With DFT (PBEsol), we obtain for MgIr$_2$O$_4$ in Fd$\bar{3}$m, no. 227 (+1% equibiaxial strain in (001)) a density of 9.618 g/cm³, a mean distance to the nearest neighbour of 2.057 Å, a shortest distance from O to its first shell of neighbours of 2.051 Å, a longest distance from O to its first shell of neighbours of 2.076 Å and a strain normal to the (001) plane of -1.410 %.

With PBE+U, we obtain for Li$_4$BiFe$_3$O$_8$ in R$\bar{3}$m, no. 166 a formation energy of -1.8 eV per atom.

Calculations on scheelite-type hafnium germanate (+3% biaxial strain in (001), no Poisson relaxation) with rev-vdW-DF2 (remark: doubtful) yield a mean electron effective mass of 0.76 electron masses.

With MACE-MPA-0+D3(BJ) (machine-learned potential), we obtain for BiSb$_3$SeTe$_5$ in R3m, no. 160 (remark: without LO-TO splitting) a highest zone-center phonon frequency of 178 cm⁻¹.

Calculations on LaYGa2O6 in P4/mmm with revPBE yield a volume of 12 Å³ per atom.

Calculations on Na$_2$H$_2$PCl in Amm2, no. 38 with DFT-LDA yield a theoretical band gap of 0.0 eV.

Calculations on Ga$_2$SbAs in R3m, no. 160 with DFT (PBE) yield a volume of 27 Å³ per atom.

With DFT (PBEsol), we obtain for TiNiSi$_2$ in P4/mmm, no. 123 (+1% equibiaxial strain in (001)) a volume of 13 Å³ per atom.